{"formula": "bare MgO(100) surface", "case": "C atom (bonded to 3 H and C; one of 4 alike) of intact adsorbed SiH3(NiPr2), coverage 0.71 × 10¹⁴ cm⁻²", "xc": "r2SCAN ΔSCF on r2SCAN+rVV10 geometries", "remark": "not checked against measurements", "initial-state C 1s CLS vs. C with 3 H and one C as nearest neighbors in SiH3(NiPr2) vapor [eV]": -0.38}